Calculated properties

Cu4ZrS4 (I-42m); HSE06 hybrid DFT; computed band gap: 2.8 eV
Be2SnSiP4 (I-4); r2SCAN meta-GGA; electron effective mass m*: 0.33 m_e